{"compound": "In2TeSe", "system": "atomically thin sheet, two monolayers stacked with a 180° twist, selenium above tellurium", "method": "SevenNet-l3i5+D3(BJ) (machine-learned potential)", "binding energy of the two layers [J/m²]": 0.162}
{"compound": "Bi2S3", "system": "atomically thin sheet, bilayer, 0° twist, S over deeper-lying S", "method": "r2SCAN+D3(BJ)", "binding energy of the two layers [J/m²]": 0.292}
{"compound": "WS2", "system": "atomically thin sheet, bilayer, 180° twist, S on top of S", "method": "PET-OMAD-S+D3(BJ) (machine-learned potential)", "binding energy of the two layers [J/m²]": 0.621}
{"compound": "GaTe", "system": "atomically thin sheet, two monolayers stacked with a 180° twist, tellurium above gallium", "method": "PBE+D3(BJ)", "binding energy of the two layers [J/m²]": 0.304}
{"compound": "BiSbTe3", "system": "atomically thin sheet, 2L, θ = 180°, Te aligned over a deeper Te atom", "method": "MACE-MPA-0+D3(BJ) (machine-learned potential)", "binding energy of the two layers [J/m²]": 0.468}
{"compound": "BiSbSe2Te", "system": "atomically thin sheet, bilayer, 180° twist, Se on top of Se", "method": "PBE+D3(BJ)", "binding energy of the two layers [J/m²]": 0.215}
{"compound": "Bi2Te2S", "system": "atomically thin sheet, two monolayers stacked with a 180° twist, tellurium above sulfur", "method": "PET-MAD-S 1.6+D3(BJ) (machine-learned potential)", "binding energy of the two layers [J/m²]": 0.315}
{"compound": "PbBr2", "system": "sheet, two layers, parallel, Br over a deeper Br", "method": "rev-vdW-DF2", "binding energy of the two layers [J/m²]": 0.162}
{"compound": "MoTe2", "system": "atomically thin sheet, bilayer, 180° twist, Te above a hollow site", "method": "DFT (LDA)", "binding energy of the two layers [J/m²]": 0.162}
{"compound": "Sb2Te3", "system": "atomically thin sheet, two monolayers stacked with a 180° twist, tellurium above antimony", "method": "MACE-MPA-0+D3(BJ) (machine-learned potential)", "binding energy of the two layers [J/m²]": 0.475}
{"compound": "InScSTe2", "system": "atomically thin sheet, bilayer, one layer rotated by 180°, S over deeper-lying Te", "method": "PBE+D3(BJ)", "binding energy of the two layers [J/m²]": 0.384}
{"compound": "GeBi2SeTe3", "system": "atomically thin sheet, two monolayers stacked with a 180° twist, selenium above bismuth", "method": "HSE03", "remark": "doubtful: it includes the strain energy of another functional's geometry", "binding energy of the two layers [J/m²]": -0.020}
{"compound": "MoS2", "system": "atomically thin sheet, bilayer, 180° twist, S above a hollow site", "method": "MACE-MPA-0+D3(BJ) (machine-learned potential)", "binding energy of the two layers [J/m²]": 0.573}
{"compound": "Ge2Sb2S5", "system": "atomically thin sheet, bilayer, 180° twist, S on top of S", "method": "r2SCAN+rVV10", "binding energy of the two layers [J/m²]": 0.178}
{"compound": "Bi2Se2Te", "system": "atomically thin sheet, bilayer, 180° twist, Se on top of Se", "method": "PBE+D3(BJ)", "binding energy of the two layers [J/m²]": 0.211}
{"compound": "InS", "system": "atomically thin sheet, parallel bilayer, S-on-S stacking", "method": "SevenNet-0+D3(BJ) (machine-learned potential)", "binding energy of the two layers [J/m²]": 0.157}
{"compound": "CdInAlS4", "system": "sheet, two layers, turned 180°, S over S", "method": "PBE+D3(BJ)", "binding energy of the two layers [J/m²]": 0.172}
{"compound": "BiSbSTe2", "system": "sheet, two layers, parallel, Te over S", "method": "PET-OMAD-S+D3(BJ) (machine-learned potential)", "binding energy of the two layers [J/m²]": 0.673}
{"compound": "ScBiSe2Te", "system": "atomically thin sheet, untwisted bilayer, Te over deeper-lying Se", "method": "PET-OMAD-S+D3(BJ) (machine-learned potential)", "binding energy of the two layers [J/m²]": 0.740}
{"compound": "InTe", "system": "sheet, two layers, turned 180°, Te over In", "method": "PBEsol+D3", "binding energy of the two layers [J/m²]": 0.320}
{"compound": "BiAsSe2Te", "system": "atomically thin sheet, parallel-stacked bilayer, Te on top of Bi", "method": "PET-OMat-S+D3(BJ) (machine-learned potential)", "binding energy of the two layers [J/m²]": 0.380}
{"compound": "In2SeS", "system": "sheet, two layers, parallel, Se over S", "method": "PET-OMAD-S+D3(BJ) (machine-learned potential)", "binding energy of the two layers [J/m²]": 0.301}
{"compound": "InGaS2", "system": "sheet, two layers, turned 180°, S over a hollow", "method": "rev-vdW-DF2", "binding energy of the two layers [J/m²]": 0.255}
{"compound": "MoSe2", "system": "atomically thin sheet, bilayer, 180° twist, Se above a hollow site", "method": "DFT (LDA)", "binding energy of the two layers [J/m²]": 0.169}